{"formula": "surface reaction CH3CH2CH3_ads → CH3CH2CH2_ads + H_ads on RhAl(110), Al/Rh termination", "xc": "harmonic transition-state theory on RPBE//rev-vdW-DF2", "remark": "the reactant is unbound in this method, so this means little", "200 °C forward rate constant, log10(k/s⁻¹)": 2.0, "300 °C forward rate constant, log10(k/s⁻¹)": 3.8, "400 °C forward rate constant, log10(k/s⁻¹)": 5.0}
{"formula": "the reaction C2H6* → 2 CH3* on Al-terminated γ-TiAl(110)", "xc": "harmonic transition-state theory on rev-vdW-DF2", "remark": "this method missed its lab check on barriers", "200 °C forward rate constant, log10(k/s⁻¹)": -16.9, "300 °C forward rate constant, log10(k/s⁻¹)": -11.9, "400 °C forward rate constant, log10(k/s⁻¹)": -8.3, "log10 of the reverse rate constant in s⁻¹ at 300 °C, per site at unit coverages": -7.4, "log10 of the probability of reaction per surface impingement from the gas at 300 °C": -24.2}
{"formula": "CHCHCHCH* + O* → CHCHCHC* + OH* on Mo(110)", "xc": "harmonic transition-state theory on r2SCAN+rVV10//rev-vdW-DF2", "remark": "the same calculation in rev-vdW-DF2 missed its lab check on barriers", "log10 of the forward rate coefficient in s⁻¹ per surface site at 200 °C, for unit coverages of the reactants": -0.1, "log10 of the forward rate coefficient in s⁻¹ per surface site at 300 °C, for unit coverages of the reactants": 2.2, "log10 of the forward rate coefficient in s⁻¹ per surface site at 400 °C, for unit coverages of the reactants": 3.8, "log10 of the reverse rate constant in s⁻¹ at 300 °C, per site at unit coverages": 8.8}
{"formula": "the reaction Nb(CH3)3Cl2* → Nb(CH2)(CH3)2Cl2* + H* on Si-terminated NbSi2(10-12)", "xc": "harmonic transition-state theory on r2SCAN+rVV10//rev-vdW-DF2", "remark": "the same calculation in rev-vdW-DF2 missed its lab check on barriers; the barrier may be too low, as DFT didn't follow the whole path", "200 °C forward rate constant, log10(k/s⁻¹)": 8.6, "300 °C forward rate constant, log10(k/s⁻¹)": 9.3, "400 °C forward rate constant, log10(k/s⁻¹)": 9.9, "log10 of the probability of reaction per surface impingement from the gas at 300 °C": 0.0}
{"formula": "surface reaction AlH2F_ads → AlH2_ads + F_ads on NiAl(110), Al/Ni termination", "xc": "harmonic transition-state theory on rev-vdW-DF2", "remark": "this method missed its lab check on barriers", "200 °C forward rate constant, log10(k/s⁻¹)": 4.9, "300 °C forward rate constant, log10(k/s⁻¹)": 6.4, "400 °C forward rate constant, log10(k/s⁻¹)": 7.4, "log10 of the reverse rate constant in s⁻¹ at 300 °C, per site at unit coverages": 12.4, "log10 of the probability of reaction per surface impingement from the gas at 300 °C": 0.0}
{"formula": "Sc(CH3C(CH2)CH3)Cl2* → ScCl2* + CH3C(CH2)CH3* on the Al/Sc-terminated Al3Sc(111) surface", "xc": "harmonic transition-state theory on RPBE//rev-vdW-DF2", "remark": "only an estimate, as no saddle converged", "200 °C forward rate constant, log10(k/s⁻¹)": 7.9, "300 °C forward rate constant, log10(k/s⁻¹)": 8.8, "400 °C forward rate constant, log10(k/s⁻¹)": 9.5, "log10 of the reverse rate constant in s⁻¹ at 300 °C, per site at unit coverages": 11.4}
{"formula": "the reaction N2H4* → NH2NH* + H* on Ir(111) precovered with 3.9 NH per nm²", "case": "1.03 nm² cell", "xc": "harmonic transition-state theory on r2SCAN+rVV10//rev-vdW-DF2", "remark": "the same calculation in rev-vdW-DF2 missed its lab check on clean surfaces' barriers; the layer has a lower arrangement that the search missed; the search may have missed a lower arrangement of the layer", "200 °C forward rate constant, log10(k/s⁻¹)": 6.6, "300 °C forward rate constant, log10(k/s⁻¹)": 7.5, "400 °C forward rate constant, log10(k/s⁻¹)": 8.2, "log10 of the reverse rate constant in s⁻¹ at 300 °C, per site at unit coverages": 7.3}
{"formula": "reaction of Ru(CH2CHCHCH2)* with O* forming Ru* and CH2CHCHCH2O* on Ru(10-11)", "xc": "harmonic transition-state theory on RPBE//rev-vdW-DF2", "remark": "only an estimate, as no saddle converged", "log10 of the forward rate coefficient in s⁻¹ per surface site at 200 °C, for unit coverages of the reactants": -9.7, "log10 of the forward rate coefficient in s⁻¹ per surface site at 300 °C, for unit coverages of the reactants": -5.7, "log10 of the forward rate coefficient in s⁻¹ per surface site at 400 °C, for unit coverages of the reactants": -2.9, "log10 of the reverse rate constant in s⁻¹ at 300 °C, per site at unit coverages": 3.1}
{"formula": "surface reaction Si2H6* + Br* → SiH3SiH2* + HBr* on the Si-terminated (111) surface of C54 TiSi2", "xc": "harmonic transition-state theory on r2SCAN+rVV10//rev-vdW-DF2", "remark": "the same calculation in rev-vdW-DF2 missed its lab check on barriers", "log10 of the forward rate coefficient in s⁻¹ per surface site at 200 °C, for unit coverages of the reactants": 1.6, "log10 of the forward rate coefficient in s⁻¹ per surface site at 300 °C, for unit coverages of the reactants": 3.6, "log10 of the forward rate coefficient in s⁻¹ per surface site at 400 °C, for unit coverages of the reactants": 4.9, "log10 of the reverse rate constant in s⁻¹ at 300 °C, per site at unit coverages": 10.9}
{"formula": "reaction Al(CH3CH(CH2)CH3)2(CH2CHCH2)* → Al(CH3CH(CH2)CH3)2* + CH2CHCH2* on Al/Co-terminated CoAl(110)", "xc": "harmonic transition-state theory on rev-vdW-DF2", "remark": "this method missed its lab check on barriers; a bond is so stretched that an adsorbate may be little more than its pieces; the program warned about an electronic state; no saddle, as the path falls straight to the products", "200 °C forward rate constant, log10(k/s⁻¹)": 12.5, "300 °C forward rate constant, log10(k/s⁻¹)": 12.6, "400 °C forward rate constant, log10(k/s⁻¹)": 12.7}
{"formula": "reaction Ta((CH3)3CN)(N(CH3)2)2(NH3)* → Ta((CH3)3CN)(HN(CH3)2)(N(CH3)2)(NH2)* on N-terminated ε-TaN(10-11)", "xc": "harmonic transition-state theory on optB88-vdW//rev-vdW-DF2", "remark": "the same calculation in rev-vdW-DF2 missed its lab check on barriers", "200 °C forward rate constant, log10(k/s⁻¹)": 6.3, "300 °C forward rate constant, log10(k/s⁻¹)": 7.5, "400 °C forward rate constant, log10(k/s⁻¹)": 8.3, "log₁₀ of the backward rate constant kb (s⁻¹) at 300 °C": 5.4}
{"formula": "CHCHCHCHCHCO* + O* → CCHCHCHCHCO* + OH* on Rh(111)", "xc": "harmonic transition-state theory on r2SCAN+rVV10//rev-vdW-DF2", "remark": "the same calculation in rev-vdW-DF2 missed its lab check on barriers; the slab's lower magnetic state isn't used", "log10 of the forward rate coefficient in s⁻¹ per surface site at 200 °C, for unit coverages of the reactants": -0.8, "log10 of the forward rate coefficient in s⁻¹ per surface site at 300 °C, for unit coverages of the reactants": 1.7, "log10 of the forward rate coefficient in s⁻¹ per surface site at 400 °C, for unit coverages of the reactants": 3.4, "log10 of the reverse rate constant in s⁻¹ at 300 °C, per site at unit coverages": 1.2}